First-principles data

[DFT (PBEsol)] ScVNO (R3m), (11-20) surface, 6.0 Å film (remark: doubtful): work function Φ = 2.7 eV
[DFT (PBE)] Ga2AlSb3 (P3m1), (11-20) surface, 6.5 Å film: work function Φ = 4.7 eV
[DFT (PBEsol)] Rh, (111) film, about 11 Å thick, with Au for the outermost Rh: work function Φ = 5.3 eV
[DFT (PBE)] platinum germanide PtGe4 (P4/nbm), (101) surface, d_slab = 3.8 Å: work function Φ = 4.1 eV
[BLYP] Co-Ni-Al compound CoNiAl2, (110) thin film, approximately 8 Å thick, with In on the outermost Al sites: work function Φ = 3.8 eV
[rSCAN] ZrTiGe2Si2 (C2), (100) surface, d_slab = 4.4 Å: work function Φ = 4.1 eV
[DFT (PBE)] Ru-Ir compound Ru3Ir (Imm2), (100) surface, d_slab = 8.1 Å: work function Φ = 4.6 eV
[optB88-vdW] Ag-Cu-Sn compound Ag2CuSn (Pm), (010) surface, d_slab = 20.6 Å: work function Φ = 4.7 eV
[DFT (PBE)] Cu-Mn-Sn compound Cu2MnSn (Ama2), (100) surface, d_slab = 8.5 Å (remark: not the ground state): work function Φ = 4.2 eV
[DFT (r2SCAN)] rock-salt YS (Fm-3m), (001) surface, 16.4 Å film: work function Φ = 2.2 eV
[vdW-DF-cx] AuScSSe (P3m1), nanosheet, 2 monolayers (remark: doubtful): work function Φ = 5.1 eV
[DFT (LDA)] B2AsSb (R3m), (11-20) surface, 5.3 Å film: work function Φ = 5.5 eV